Formula, Space group, Case, Theory, Remark, Result
Sr2Pd2TeSeO12, C2, -, GGA-PBEsol, -, harmonic average of the effective mass of holes over crystal directions 3.857 m_e; polycrystalline shear modulus in the Voigt-Reuss-Hill approximation 47.98 GPa; polycrystalline Young's modulus (Hill) 125.0 GPa; Hill-averaged Poisson ratio 0.302; polycrystalline P-wave velocity 5.616 km s⁻¹
C₉H₇N₅, P1̄, at a pressure of 3 GPa, rVV10, doubtful, harmonic average of the effective mass of holes over crystal directions 2.939 m_e
Sb2SeS2, -, "sheet, +3% biaxial strain in its plane", LAK, -, harmonic average of the effective mass of holes over crystal directions 1.137 m_e; strain energy 8.363 meV atom⁻¹; average in-plane stress (tensile positive) 0.882 N/m
double perovskite TaAlSr₂O₆, -, ε_biax = +1% in the (110) plane, r²SCAN, doubtful, harmonic average of the effective mass of holes over crystal directions 1.152 m_e